{"formula": "gas-phase dissociative electron attachment e⁻ + Al(EtCp)Me2 → Al(EtCp)Me⁻ (rearranged) + CH3", "xc": "B2GP-PLYP-D3(BJ)//ωB97X-D3(BJ)", "remark": "not checked against measurements", "0 K thermochemical threshold energy [eV]": 2.17}
{"formula": "fragmentation of gaseous AlH(SH) into AlH and SH⁻ upon electron capture", "xc": "CCSD(T)//ωB97X-D3(BJ)", "remark": "not checked against measurements", "0 K thermochemical threshold energy [eV]": 0.34}
{"formula": "the gas-phase dissociative ionization e⁻ + WOBr3 → WOBr2 + Br⁺ + 2 e⁻", "xc": "ωB97M-V//ωB97X-D3(BJ)", "remark": "not checked against measurements; a ground state's spin is unsure", "0 K thermochemical threshold energy [eV]": 14.76}
{"formula": "electron-induced dipolar dissociation of gaseous C6F6 into F⁻ and C6F5⁺", "case": "parent molecule: hexafluorobenzene", "xc": "r2SCAN-D4//ωB97X-D3(BJ)", "remark": "not checked against measurements; a ground state's spin is unsure", "0 K thermochemical threshold energy [eV]": 11.17}
{"formula": "gas-phase ion-pair formation e⁻ + Ir(acac)(CO) → Ir(acac)⁻ + CO⁺ + e⁻", "case": "acac: acetylacetonato", "xc": "B2GP-PLYP-D3(BJ)//ωB97X-D3(BJ)", "remark": "not checked against measurements; a ground state's spin is unsure", "0 K thermochemical threshold energy [eV]": 16.65}
{"formula": "gas-phase dissociative ionization e⁻ + ZrCl4(NMe3) → ZrCl3(NMe3) + Cl⁺ + 2 e⁻", "xc": "PBE0-D3(BJ)//ωB97X-D3(BJ)", "remark": "not checked against measurements", "0 K thermochemical threshold energy [eV]": 17.60}
{"formula": "dissociative ionization of gaseous GaF2Cl into GaFCl + F⁺ + 2 e⁻ by electron impact", "xc": "r2SCAN-D4//ωB97X-D3(BJ)", "remark": "not checked against measurements", "0 K thermochemical threshold energy [eV]": 22.60}
{"formula": "gas-phase dissociative ionization e⁻ + Mn(iPr-amd) → Mn⁺ + iPr-amd + 2 e⁻", "case": "iPr-amd: N,N'-diisopropylacetamidinato", "xc": "B2GP-PLYP-D3(BJ)//ωB97X-D3(BJ)", "remark": "not checked against measurements", "0 K thermochemical threshold energy [eV]": 10.20}
{"formula": "electron-induced dipolar dissociation of gaseous OsO2Cl into Cl⁻ and OsO2⁺", "xc": "B2GP-PLYP-D3(BJ)//ωB97X-D3(BJ)", "remark": "not checked against measurements", "0 K thermochemical threshold energy [eV]": 10.46}
{"formula": "electron-impact cracking of SeH(SH) gas to SeH⁺ + SH + 2e⁻", "xc": "B2GP-PLYP-D3(BJ)//ωB97X-D3(BJ)", "remark": "not checked against measurements", "0 K thermochemical threshold energy [eV]": 11.99}
{"formula": "gas-phase dissociative ionization e⁻ + PH(NMe2) → P(NMe2)⁺ + H + 2 e⁻", "xc": "ωB97M-V//ωB97X-D3(BJ)", "remark": "not checked against measurements", "0 K thermochemical threshold energy [eV]": 9.97}
{"formula": "gas-phase negative ion formation via e⁻ + NbF5(C2H4) → NbF4(C2H4) + F⁻", "xc": "PBE0-D3(BJ)//ωB97X-D3(BJ)", "remark": "not checked against measurements", "0 K thermochemical threshold energy [eV]": 1.72}
{"formula": "gas-phase dissociative electron attachment e⁻ + Ta(vinyl)F4 → Ta(vinyl)F3⁻ + F", "xc": "PBE0-D3(BJ)//ωB97X-D3(BJ)", "remark": "not checked against measurements", "0 K thermochemical threshold energy [eV]": 4.89}
{"formula": "gas-phase dissociative electron attachment e⁻ + nOctSH → CH2CH2CH2CH2CH2CH2SH + C2H5⁻", "case": "parent molecule: 1-octanethiol", "xc": "B2GP-PLYP-D3(BJ)//ωB97X-D3(BJ)", "remark": "not checked against measurements", "0 K thermochemical threshold energy [eV]": 3.98}
{"formula": "the gas-phase dissociative ionization e⁻ + SnF4(NCMe) → SnF4 + MeCN⁺ + 2 e⁻", "case": "NCMe: acetonitrile", "xc": "PBE0-D3(BJ)//ωB97X-D3(BJ)", "remark": "not checked against measurements", "0 K thermochemical threshold energy [eV]": 12.54}
{"formula": "gas-phase electron-impact dissociative ionization CoO(OH) + e⁻ → OH⁺ + CoO + 2e⁻", "xc": "B2GP-PLYP-D3(BJ)//ωB97X-D3(BJ)", "remark": "not checked against measurements; spin-contaminated", "0 K thermochemical threshold energy [eV]": 17.50}
{"formula": "gas-phase dissociative electron attachment e⁻ + SiMe3Et → SiMe2Et⁻ + CH3", "xc": "B2GP-PLYP-D3(BJ)//ωB97X-D3(BJ)", "remark": "not checked against measurements", "0 K thermochemical threshold energy [eV]": 3.02}
{"formula": "gas-phase ion-pair formation e⁻ + Ga(tBu)3 → Ga(tBu)2⁻ + tBu⁺ + e⁻", "xc": "r2SCAN-D4//ωB97X-D3(BJ)", "remark": "not checked against measurements", "0 K thermochemical threshold energy [eV]": 7.88}
{"formula": "gas-phase DEA channel Co(CO)(NO)(PH3) + e⁻ → Co(CO)(PH3)⁻ + NO", "xc": "PBE0-D3(BJ)//ωB97X-D3(BJ)", "remark": "not checked against measurements; a ground state's spin is unsure; a structure keeps a stray imaginary mode", "0 K thermochemical threshold energy [eV]": 1.74}
{"formula": "gas-phase EI fragmentation Sn(SiH3)3 + e⁻ → [Sn(SiH3)2]⁺ (rearrangement ion) + SiH3 + 2e⁻", "xc": "CCSD(T)//ωB97X-D3(BJ)", "remark": "not checked against measurements", "0 K thermochemical threshold energy [eV]": 9.39}
{"formula": "gas-phase dissociative ionization e⁻ + nBuSH → nPr + CH2SH⁺ + 2 e⁻", "case": "parent molecule: 1-butanethiol", "xc": "PBE0-D3(BJ)//ωB97X-D3(BJ)", "remark": "not checked against measurements", "0 K thermochemical threshold energy [eV]": 11.04}
{"formula": "gas-phase ion-pair formation e⁻ + MoCp2Me2 → MoCp2Me⁺ + CH3⁻ + e⁻", "xc": "PBE0-D3(BJ)//ωB97X-D3(BJ)", "remark": "not checked against measurements; a ground state's spin is unsure", "0 K thermochemical threshold energy [eV]": 7.62}
{"formula": "gas-phase ion-pair formation e⁻ + BuPO3H2 → CH3CH2CH2CH2P(O)OH⁺ + OH⁻ + e⁻", "case": "parent molecule: butylphosphonic acid", "xc": "PBE0-D3(BJ)//ωB97X-D3(BJ)", "remark": "not checked against measurements", "0 K thermochemical threshold energy [eV]": 10.42}
{"formula": "gas-phase negative ion formation via e⁻ + SiCl(NH2)3 → Si(NH2)3 + Cl⁻", "xc": "r2SCAN-D4//ωB97X-D3(BJ)", "remark": "not checked against measurements", "0 K thermochemical threshold energy [eV]": 1.41}